1. amorphous InGaZnO4 of low density (5.53 g/cm³), O atom (bonded to 1 In, 1 Ga and 1 Zn; 2.51 Å from the defect) at an O vacancy holding one H (charge -1; as H on metal; the missing O was bonded to 1 Ga and 2 Zn; nearest metals Zn at 1.8 Å, Zn at 2.5 Å, Ga at 2.7 Å, Zn at 3.4 Å and Ga at 3.8 Å): HSE06 on r2SCAN geometries (remark: such values missed their lab check; a learned potential made the glass; metals trap two of the electrons, and in HSE06 such forms are almost never as stable as charge +1) nuclear quadrupole coupling constant C_Q of ¹⁷O 5.71 MHz